* Ti(cyclo[CCHCHCHCHCH]) adsorbed on Si-terminated C54-TiSi2(111): rev-vdW-DF2 smallest bond length between Ti of the adsorbate and Si of the surface 2.56 Å, minimum Ti(ads)-Ti(surf) bond distance 2.74 Å, smallest bond length between C of the adsorbate and Si of the surface 1.91 Å, d_max(Ti-C) within the adsorbate 2.40 Å, longest intra-adsorbate C-C bond length 1.44 Å
* Ti(N(CH3)2)3 adsorbed on Si-terminated TiSi(210) (axes b < c < a): rev-vdW-DF2 smallest bond length between Ti of the adsorbate and Si of the surface 2.58 Å, minimum Ti(ads)-Ti(surf) bond distance 3.10 Å, smallest bond length between N of the adsorbate and Ti of the surface 2.19 Å, length of the Ti–C bond in the adsorbed state 2.61 Å, d_max(Ti-N) within the adsorbate 2.13 Å, d_max(C-N) within the adsorbate 1.49 Å